Be4Si2BPN8 in P1 by r2SCAN -> cohesive energy Ec 5.77 eV/atom
Mn9FeZnAl4B10 in Amm2 by r2SCAN -> G 136 GPa, elastic modulus (E) 311 GPa
CaNiAu5As3 in Pm, spin-restricted by r2SCAN -> E_form -0.30 eV/atom
YCu3Ge2 in Cmcm by r2SCAN -> volume per atom 15.8 Å3/atom